## Rb2AgNbSe4(100) surface in Fddd, No. 70, 4.5 Å film
DFT-PBEsol results
E_surf: 0.92 J/m2

## Fe8Al2Si(100) surface in C2/m, No. 12, 15.0 Å film
DFT-PBEsol results
E_surf: 2.68 J/m2

## RhGa3(100) surface in P4_2/mnm, No. 136, 12.9 Å film
PET-MAD-S 1.6 (machine-learned potential) results
E_surf: 1.45 J/m2

## PdAgSn4 in P4/mmm, (101) surface, 7.6 Å film
DFT-HSE06 results
remark: doubtful: it includes the strain energy of another functional's geometry
E_surf: 0.46 J/m2

## wolframite nickel tungstate(010) surface, 16.9 Å film
DFT-HSE06 results
remark: not the ground state
E_surf: 0.92 J/m2

## TaSn2 in P6422, (0001) surface, 12.3 Å film
PET-MAD-S 1.6 (machine-learned potential) results
E_surf: 1.20 J/m2

## YNi6Ge6(10-11) surface in P6/mmm, No. 191, 7.7 Å film
HISS results
remark: doubtful: it includes the strain energy of another functional's geometry
E_surf: 1.40 J/m2

## GaAl2As3(10-10) surface in P6_3mc, No. 186, 3.5 Å film
DFT-r2SCAN results
E_surf: 0.58 J/m2